Calculated properties

Crystal	Space group	Case	Method	Remark	Formation energy [eV]
N3 Nb1 Ti1 W1	P3m1	neutral nitrogen-site vacancy (VN) (next to 3 Nb and 3 W), 24-atom simulation cell, with respect to the elemental phases	HSE06	doubtful: it includes the strain energy of another functional's geometry	4.02